Simulation summary

formula, symmetry, theory, result
monoclinic AsPS2Sc4, No. 10, r2SCAN, K0 98 GPa
hexagonal BiCaLi, No. 189, r2SCAN+rVV10, distance to the convex hull 6 meV atom⁻¹; cohesive energy 3.09 eV atom⁻¹; theoretical density 5.42 g/cc; energy of formation including the spin-orbit interaction -0.939 eV atom⁻¹